## KRhF6 [R-3], at 20 GPa
PBEsol results
lowest zone-center optical phonon frequency (negative if imaginary): 195.3 cm^-1